C16H4Cl4N4 (#2) (at 6 GPa) was studied in LDA, where its electron effective mass equals 1.08 electron masses. Within r²SCAN+rVV10, MoO3-II (#11) (+3% shear strain between [100] and [010]) (remark: doubtful: two programs disagree under rev-vdW-DF2) is found to have an electron effective mass of 1.07 electron masses. Within GAM, ZnAt2 (P63mc) (remark: doubtful) is found to have an electron effective mass of 0.10 electron masses. Li2ThAs2 (#164) was studied in r²SCAN+SOC, where its electron effective mass equals 0.61 electron masses. CdBH5 (#15) was studied in SOGGA, where its electron effective mass equals 0.57 electron masses. Within r²SCAN, ZnGa2O4 spinel (+1% biaxial strain in the (001) plane) is found to have an electron effective mass of 0.26 electron masses. Within r²SCAN, MgHgCd2Te4 (R3m) is found to have an electron effective mass of 0.07 electron masses. C4I2F6Te (#15) was studied in r²SCAN+D3(BJ), where its electron effective mass equals 2.55 electron masses. KBrCl6 (#12) was studied in LDA (remark: doubtful), where its electron effective mass equals 0.52 electron masses. In5AlAs2P4 (#1) (+1% biaxial strain in the (010) plane) was studied in HSE06, where its electron effective mass equals 0.09 electron masses. Within r²SCAN, cubic In2Ge2O7 (+1.5% biaxial strain in the (111) plane, other dimensions held) is found to have an electron effective mass of 0.20 electron masses. Al6PAs2Sb3 (#1) (on the lattice of Ga6PAs2Sb3) was studied in GGA-PBEsol (remark: doubtful: it relaxed to a cell whose proportions differ from the given one's by over 8%), where its electron effective mass equals 0.34 electron masses. Within HSE06+D3, C7H3F2N (#11) is found to have an electron effective mass of 2.47 electron masses. C8H5BrN2O6 (#2) was studied in LDA (remark: doubtful), where its electron effective mass equals 8.66 electron masses. LiS (#194) (+4.5% biaxial strain in the (0001) plane, other dimensions held) was studied in LDA, where its electron effective mass equals 0.59 electron masses. NaSnCl3 (#6) was studied in GGA-PBEsol, where its electron effective mass equals 0.78 electron masses. Within GGA-PBEsol, CuCd2ScTe4 (#121) is found to have an electron effective mass of 0.51 electron masses. Within GGA-PBEsol, LiAgHgSiTe4 (#7) is found to have an electron effective mass of 0.11 electron masses. C9H6FNO3S (#2) was studied in PBEsol+D3, where its electron effective mass equals 3.12 electron masses. Within GGA-PBEsol, Ba3ZrTi2O9 (#164) is found to have an electron effective mass of 0.60 electron masses. Within r²SCAN, Y4AlIn3O12 (#2) is found to have an electron effective mass of 0.42 electron masses. Pb5HgS6 (#12) (+0.8% biaxial strain in the (001) plane) was studied in HSE06, where its electron effective mass equals 0.22 electron masses. MgHgZnS3 (#156) was studied in LDA, where its electron effective mass equals 0.14 electron masses. Within EV93, Bi2S2Te (#71) (remark: doubtful) is found to have an electron effective mass of 0.18 electron masses. C6H4ClN3 (#2) (at 1 GPa) was studied in PBEsol+D3(BJ) (remark: doubtful), where its electron effective mass equals 3.54 electron masses. Li2AgTaSeS3 (#1) was studied in r²SCAN (remark: doubtful), where its electron effective mass equals 3.87 electron masses. Within mBEEF, Pb2Sc2O5 (#123) is found to have an electron effective mass of 0.29 electron masses. Within rVV10, SnF4 (#15) (at 2 GPa) is found to have an electron effective mass of 0.46 electron masses. LiKPb2Cl6 (#146) was studied in GGA-PBEsol, where its electron effective mass equals 0.87 electron masses. Sr2CoNbO6 (#225) was studied in HLE17 (remark: doubtful), where its electron effective mass equals 0.52 electron masses. LuSF (#166) (+3.38% shear strain between [0001] and [11-20]) was studied in r²SCAN (remark: doubtful), where its electron effective mass equals 0.54 electron masses. Within r²SCAN, Lu2Cu2SrPbS6 (Amm2) (+1.5% uniaxial strain along [100], other dimensions held) (remark: doubtful) is found to have an electron effective mass of 0.65 electron masses.